Task: estimate the r2SCAN meta-GGA result for Pd2Rh5Cr [#139].
Answer: interband ε2 (0.5 eV) 174, interband ε2 (0.75 eV) 102, interband ε2 (1 eV) 69, interband ε2 (1.25 eV) 54, interband ε2 (1.5 eV) 43 and interband ε2 (2 eV) 33

Task: estimate the r2SCAN meta-GGA result for TiY5P6 [#12].
Answer: interband ε2 (3 eV) 11 and interband ε2 (5 eV) 8.5